{"formula": "orthorhombic cesium tribromocuprate(II)", "sg": "C2221", "xc": "HSE", "theoretical direct gap Eg^dir [eV]": 1.80}
{"formula": "Ca2YbSbO6", "sg": "Pc", "xc": "HSE", "theoretical direct gap Eg^dir [eV]": 4.61}
{"formula": "paraguanajuatite (bismuth triselenide)", "experiment": "band gap 0.27 eV (tetradymite, 298 K)", "xc": "HSE", "theoretical direct gap Eg^dir [eV]": 0.82, "theoretical E_gap with SO coupling [eV]": 0.09, "theoretical smallest direct gap including spin–orbit coupling (SOC) [eV]": 0.09}
{"formula": "HgCdS2", "sg": "Pmn21", "xc": "GW (G0W0 from r2SCAN)", "theoretical direct gap Eg^dir [eV]": 1.27, "QP weight at the VBM": 0.75, "QP weight at the CBM": 0.79, "theoretical E_gap with SO coupling [eV]": 1.26, "theoretical smallest direct gap including spin–orbit coupling (SOC) [eV]": 1.26}
{"formula": "tetragonal Cu2MnSiS4", "sg": "I-42m", "xc": "HSE", "theoretical direct gap Eg^dir [eV]": 2.86}
{"formula": "CsYMnS3", "sg": "Cmcm", "xc": "HSE", "theoretical direct gap Eg^dir [eV]": 3.18}
{"formula": "monoclinic calcium silver fluoride (Ca2Ag2F7)", "sg": "C2/m", "xc": "HSE", "theoretical direct gap Eg^dir [eV]": 1.44}
{"formula": "tetragonal zirconium platinum aluminum antimonide (Zr2Pt2AlSb)", "sg": "I-42d", "xc": "HSE", "theoretical direct gap Eg^dir [eV]": 1.44, "theoretical E_gap with SO coupling [eV]": 1.32, "theoretical smallest direct gap including spin–orbit coupling (SOC) [eV]": 1.32}
{"formula": "hexagonal potassium copper telluride (KCuTe)", "sg": "P63/mmc", "xc": "HSE", "theoretical direct gap Eg^dir [eV]": 1.75, "theoretical E_gap with SO coupling [eV]": 1.56, "theoretical smallest direct gap including spin–orbit coupling (SOC) [eV]": 1.56}
{"formula": "tetragonal Na7O2At3", "sg": "I4/mmm", "xc": "HSE", "theoretical direct gap Eg^dir [eV]": 2.82, "theoretical E_gap with SO coupling [eV]": 2.53, "theoretical smallest direct gap including spin–orbit coupling (SOC) [eV]": 2.53}
{"formula": "monoclinic CrP4O12", "sg": "P21", "xc": "HSE", "theoretical direct gap Eg^dir [eV]": 1.72}
{"formula": "orthorhombic barium lanthanum gold telluride (BaLaAuTe3)", "sg": "Cmcm", "xc": "HSE", "theoretical direct gap Eg^dir [eV]": 1.69, "theoretical E_gap with SO coupling [eV]": 1.17, "theoretical smallest direct gap including spin–orbit coupling (SOC) [eV]": 1.48}
{"formula": "tetragonal lead(IV) oxide", "sg": "I41/amd", "experiment": "PbO2 (β, P42/mnm): optical gap 1.7 eV", "xc": "HSE", "theoretical direct gap Eg^dir [eV]": 1.40, "theoretical E_gap with SO coupling [eV]": 0.68, "theoretical smallest direct gap including spin–orbit coupling (SOC) [eV]": 1.44}
{"formula": "Li4CrSbO6", "sg": "C2", "xc": "HSE", "theoretical direct gap Eg^dir [eV]": 4.99, "theoretical E_gap with SO coupling [eV]": 4.94}
{"formula": "Rb2TlAlSb2", "sg": "Ibam", "xc": "r2SCAN+rVV10", "theoretical direct gap Eg^dir [eV]": 0.71, "theoretical E_gap with SO coupling [eV]": 0.18}
{"formula": "rhombohedral francium calcium magnesium fluoride (Fr4CaMg3F12)", "sg": "R-3m", "xc": "HSE", "theoretical direct gap Eg^dir [eV]": 8.47, "theoretical E_gap with SO coupling [eV]": 7.95, "theoretical smallest direct gap including spin–orbit coupling (SOC) [eV]": 7.95}